{"compound": "Ba3Sc2O7 (barium scandium oxide)", "space_group": "I4/mmm", "method": "hybrid DFT (HSE06)", "volume [Å^3/atom]": 15.7}
{"compound": "Mg-Y-Cu-Ni compound Mg3Y6Cu2Ni", "space_group": "Cmmm", "system": "(010) plane strained biaxially by +0.5%", "method": "hybrid DFT (HSE06)", "volume [Å^3/atom]": 24.5}
{"compound": "Sn4S7Se", "space_group": "R3m", "system": "at 1.5 GPa", "method": "DFT (r2SCAN)", "volume [Å^3/atom]": 23.4}
{"compound": "BeMgZn2Te4 (beryllium magnesium zinc telluride)", "space_group": "P-42m", "method": "DFT (r2SCAN)", "volume [Å^3/atom]": 28.3}
{"compound": "TiSiO4", "space_group": "I-4", "method": "SevenNet-l3i5 (machine-learned potential)", "volume [Å^3/atom]": 21.0}
{"compound": "In3Ga3As2Sb4", "space_group": "P3m1", "method": "DFT (PBEsol)", "volume [Å^3/atom]": 29.5}
{"compound": "BaCa2S3 (barium calcium sulfide)", "space_group": "P-3m1", "method": "DFT (PBEsol)", "volume [Å^3/atom]": 25.3}
{"compound": "Pb4SeS2Te", "space_group": "Pmmm", "method": "PET-MAD-S 1.6 (machine-learned potential)", "volume [Å^3/atom]": 29.6}
{"compound": "LiYSeTe", "space_group": "R3m", "method": "DFT (r2SCAN)", "volume [Å^3/atom]": 25.9}
{"compound": "Sr-Ca-La-Ni compound SrCa2LaNi", "space_group": "P4/mmm", "system": "(100) plane strained biaxially by -0.75%", "method": "DFT (PBEsol)", "volume [Å^3/atom]": 34.3}
{"compound": "HgPb2ICl3", "space_group": "Cm", "method": "DFT (r2SCAN)", "volume [Å^3/atom]": 37.8}
{"compound": "SrCa2F6 (strontium calcium fluoride)", "space_group": "P-31m", "system": "(0001) plane strained biaxially by +1.6%", "method": "DFT (PBEsol)", "volume [Å^3/atom]": 16.7}
{"compound": "Ca-Zn-Ni compound Ca2ZnNi2", "space_group": "Immm", "system": "(100) plane strained biaxially by +0.8%", "method": "DFT (r2SCAN)", "volume [Å^3/atom]": 19.1}
{"compound": "Si2GeSn", "space_group": "P3m1", "system": "1.5 GPa", "method": "SCAN", "volume [Å^3/atom]": 23.4}
{"compound": "CdHgS2 (cadmium mercury sulfide)", "space_group": "P3m1", "system": "(0001) plane strained biaxially by +2.4%", "method": "MS2", "volume [Å^3/atom]": 26.4}
{"compound": "Mg-Ti-Ir-Ga compound MgTiIrGa", "space_group": "F-43m", "method": "DFT-LDA", "volume [Å^3/atom]": 14.3}